| formula | case | method | remark | result |
|---|---|---|---|---|
| otherwise chlorine-terminated Si(001) 2x1 surface | reaction H2S(g) → SH* + H* (dissociative adsorption) at the two atoms of one dimer (bare Si and bare Si), 2.36 nm² simulation cell | RPBE//r²SCAN+rVV10 | not checked against measurements | adsorption energy before reaction (negative if bound) -0.61 eV; product energy referenced to the separated reactants -2.08 eV |
| OH-terminated amorphous SiO2 (4.1 OH/nm²) | reaction O-H* + SiH2I2 → O-SiH2I* + HI (first ligand exchange), 1.45 nm² simulation cell | rev-vdW-DF2//r²SCAN+rVV10 | not checked against measurements; one patch of a glass that a learned potential made | adsorption energy before reaction (negative if bound) -0.68 eV; net reaction energy including product desorption, from separated reactants to separated products -0.37 eV; energy change from the separated reactants to the separated products, at the energetically preferred site found -0.58 eV; energy of reaction from isolated reactants to adsorbed products, before any product desorbs -0.58 eV; E_des of the gaseous product 0.21 eV |